Calculated properties

- NaAg2LaP2 [P-3m1]: GGA-PBEsol formation energy from the elements -0.66 eV/atom